Within r²SCAN, Zr2MoSi6 in C222 is found to have a ΔEf of -0.46 eV atom⁻¹.
Within TPSS, Cs7Fe4F15 in P21/c (remark: doubtful: it includes the strain energy of another functional's geometry) is found to have a ΔEf of -2.39 eV atom⁻¹.
Cu2Ni5 in C2/m was studied in MACE-MPA-0 (machine-learned potential), where its ΔEf equals 0.03 eV atom⁻¹.
CoI2O6 in P21 was studied in r²SCAN, where its ΔEf equals -0.58 eV atom⁻¹. As measured, CoI2O6 (phase not stated) has a formation enthalpy of -520.2 kJ/mol (298.15 K).